First-principles data

Rh3Ir (space group Pm-3m), +1.5% uniaxial strain parallel to [001] by DFT (r2SCAN) => near-Fermi-level density of states (DOS, window half-width ≈ 0.2 eV) 1.234 states/eV per atom, ⟨vF⟩ 5.230 10⁵ m/s, elastic strain energy 3.482 meV atom⁻¹, uniaxial stress (tension positive) 5.367 GPa
RhNiCuAl3 (space group P4mm) by WC+SOC => near-Fermi-level density of states (DOS, window half-width ≈ 0.2 eV) 0.304 states/eV per atom
Mg2LaZn2 (space group I4/mmm), -1% biaxial strain parallel to (110) by r²SCAN+SOC => near-Fermi-level density of states (DOS, window half-width ≈ 0.2 eV) 0.789 states/eV per atom, elastic strain energy 1.492 meV atom⁻¹, average in-plane normal stress (+ tensile, − compressive) -1.034 GPa
Cd3Ag (space group Cmmm) by SOGGA => near-Fermi-level density of states (DOS, window half-width ≈ 0.2 eV) 0.277 states/eV per atom, ⟨vF⟩ 11.11 10⁵ m/s
Ta2Ti2GeSi (space group P4mm) by DFT-LDA => near-Fermi-level density of states (DOS, window half-width ≈ 0.2 eV) 0.555 states/eV per atom
Y3IrNi2 (space group P4/mmm) by DFT (PBEsol) (remark: doubtful) => near-Fermi-level density of states (DOS, window half-width ≈ 0.2 eV) 0.578 states/eV per atom
SnGe5Pb2 (space group Cmm2) by rVV10 => near-Fermi-level density of states (DOS, window half-width ≈ 0.2 eV) 0.206 states/eV per atom
Co3Rh (space group Pm-3m), on the lattice of Ir3Rh by DFT-LDA => near-Fermi-level density of states (DOS, window half-width ≈ 0.2 eV) 1.543 states/eV per atom, ⟨vF⟩ 2.728 10⁵ m/s, spin polarisation near the Fermi level -65.21 %, largest local magnetic moment (spin contribution) 1.922 μB
VCr7 (space group I4/mmm) by DFT (PBEsol) => near-Fermi-level density of states (DOS, window half-width ≈ 0.2 eV) 0.599 states/eV per atom, G_VRH 126.0 GPa, isotropic Young's modulus in the Voigt–Reuss–Hill (VRH) scheme 327.5 GPa, elastic modulus C11 429.7 GPa, elastic modulus C12 241.0 GPa, elastic modulus C13 147.6 GPa
LaMnGa (space group P4/nmm) by PBEsol+SOC (remark: not the ground state) => near-Fermi-level density of states (DOS, window half-width ≈ 0.2 eV) 0.926 states/eV per atom, largest local magnetic moment (spin contribution) 2.543 μB, maximum magnitude of the site-projected orbital moment 0.004 μB
Pd5Cd (space group Cmmm) by DFT (r2SCAN) => near-Fermi-level density of states (DOS, window half-width ≈ 0.2 eV) 1.049 states/eV per atom
MgZr3 (space group I4/mmm) by DFT (PBEsol) => near-Fermi-level density of states (DOS, window half-width ≈ 0.2 eV) 0.777 states/eV per atom, ⟨vF⟩ 2.642 10⁵ m/s, directionally averaged bare plasma frequency 2.500 eV, Drude plasma frequency for light polarized in the basal plane 2.597 eV, orientation-averaged ρλ product 27.17 10⁻¹⁶ Ω m², bulk resistivity × MFP, basal plane 25.97 10⁻¹⁶ Ω m²